Simulation summary

TlLi$_3$Te$_3$ (space group Pm-3m, No. 221); r2SCAN; volume: 30.9 Å³ per atom
ordered Mg$_{0.75}$Zn$_{0.25}$O (space group R-3m, No. 166), (11-20) slab, slab thickness = 7.6 Å; HSE06+D3(BJ)-ATM; ionization energy: 5.49 eV
ZrN, thin film exposing the (10-10) face, thickness ≈ 8 Å, Mo substituted for the outermost Zr; vdW-DF-C09; magnetic moment: 0.09 μB per atom
rutile MgF$_2$, (001) slab, slab thickness = 10.7 Å; HSE06+D3(BJ); electron affinity: 1.49 eV